Within HSE06, an orthorhombic Ti5TaRu6(001) slab [Immm] (19.5-Å-thick slab) is found to have an electronic density of states near the Fermi level (within about 0.2 eV) of 0.378 states/eV per atom.
Within HSE12, an orthorhombic Cu2HgGeS2Se2(110) slab [Fmm2] (14.0-Å-thick slab) is found to have a VBM depth below vacuum of 5.35 eV.
a rhombohedral AcTlSe2(11-20) slab [R-3m] (4.5-Å-thick slab) was studied in HSE06, where its average nearest-neighbor distance equals 2.971 angstrom, its slab thickness between the outermost nuclei equals 2.056 angstrom and its shortest interatomic contact equals 2.931 angstrom.
Within SCAN, trigonal Mg4TaNbO9 [P3c1] (remark: doubtful: it includes the strain energy of another functional's geometry) is found to have a formation energy referenced to the P-3c1 phases of Mg4Ta2O9 and Mg4Nb2O9 of -0.337 meV per atom.
Within PET-MAD-S 1.6 (machine-learned potential), tetragonal V3Mo5 [P4/mmm] is found to have an elastic stiffness constant C44 of 64.14 GPa and a Poisson's ratio from the Hill-averaged bulk and shear moduli of 0.307.
A neutral missing chromium atom (Va_Cr) (next to 8 Cr) in orthorhombic VCr5 [Cmmm] (in the vanadium-rich limit, using a cell of 24 atoms) was studied in HSE06 (remark: doubtful: it includes the strain energy of another functional's geometry), where its formation energy equals 4.15 eV.
Within AM05, a tetragonal MnAg3Se4(100) slab [I-42m] (8.8-Å-thick slab) is found to have a magnetic moment of 0.26 Bohr magnetons per atom.
a rhombohedral La2SbSe(11-20) slab [R-3m] (8.9-Å-thick slab) was studied in TM, where its calculated band-gap energy equals 0.00 eV.